Within GFN1-xTB (tight binding), Ga2AlAs3 [P3m1] (+1.2% (0001) biaxial strain) is found to have a volume of 24 Å³ per atom.

Within DFT-PBEsol, Ga4PbSi [R3m] (uniaxially strained by +2% along [0001], zero transverse strain) is found to have a density of states within about 0.2 eV of the Fermi level of 0.434 states/eV per atom, an energy relative to the unstrained cell of 1.223 meV/atom and a uniaxial stress, positive in tension of 1.201 GPa.

Within DFT-PBE, Mn6Cu2CO [P4/mmm] is found to have a net magnetic moment of 1.8 μB per atom.

ordered In0.5Ga0.5Se0.5Te0.5 [R3m] was studied in PET-OMAD-S+D3(BJ) (machine-learned potential), where its formation energy equals -0.3 eV per atom.